Within r2SCAN, the recoil ejection of Cl from the surface of (110) face of silicon with every top atom singly terminated by hydrogen and a subsequent HCl loading of 0.8 nm⁻² (outward normal impulse on the chlorine atom, bound to 1 surface silicon atom and recessed 0.85 Å from the highest atom, 1.25 nm² simulation cell at 0 K) (remark: this method missed its lab check on differences between elements' cohesive energies) is found to have a frozen-geometry removal energy E_rem of neutral Cl of 4.13 eV.
Within r2SCAN, the recoil ejection of Hf from the surface of a-HfO2 carrying 6.7 OH nm⁻², 1.7 nm⁻² of which were then replaced by Cl (Hf kicked along the outward surface normal, bonded by 6 Hf-O and 1 Hf-Cl bonds, 3.57 Å beneath the topmost atom, 1.19 nm² supercell, T = 0 K) (remark: not checked against measurements; a learned potential made the glass) is found to have a frozen-geometry removal energy E_rem of neutral Hf of 24.89 eV.